Computed values

Experimentally, unstrained TaSe2 (4H(b), P63/mmc) has a = 3.46, c = 25.18 Å. Experimentally, unstrained TaSe2 (α) has a density of 8.6 g/cm³. r²SCAN+D3(BJ) predicts that 4Hb-TaSe2 (P63/mmc) (+1.2% biaxial strain in the (10-10) plane) has a lattice constant c of 25.52 Å, a crystallographic density D_x of 8.395 g/cm3, a mean nearest-neighbor separation of 2.590 Å, a shortest Se–X distance (X in the first shell) of 2.587 Å, a largest Se–ligand distance in the first coordination shell of 2.605 Å and a strain along the (10-10) plane normal of -0.407 %.